Calculated properties

When Mg on Hf's site next to Nb on Hf's site in monoclinic HfO2 (P21/c) (charge 0, spin 1/2, about C1 symmetry, nucleus: O with 3 Hf at 2.05 to 2.19 Å, 2.63 Å from the atom with the most spin) is calculated with DD-PBE0 on HSE06 geometries (remark: this charge is never the stable one), the isotropic ¹⁷O hyperfine constant A_iso is -14.6 MHz, the axial component of the ¹⁷O hyperfine tensor, (A∥ − A_iso)/2 is -11.6 MHz and the spin-up minus spin-down electron count in the atom's Voronoi cell is 0.066 electrons.

When an O atom (bonded to 3 In; 2.41 Å from the defect) at interstitial H (charge -1; as a hydroxyl; nearest metals In at 2.6 Å, In at 3.0 Å, In at 3.0 Å, In at 3.3 Å and In at 3.3 Å) in non-crystalline In-Zn oxide of metal composition In:Zn = 5:1 is calculated with LAK on r²SCAN geometries (remark: such values missed their lab check; a learned potential made the glass; the structure isn't a minimum in HSE06; it may ionize in a larger cell; metals trap two of the electrons, and in HSE06 such forms are almost never as stable as charge +1; includes a lasting rearrangement of the glass), the ¹⁷O quadrupole coupling C_Q (eQV_zz/h) is 3.42 MHz.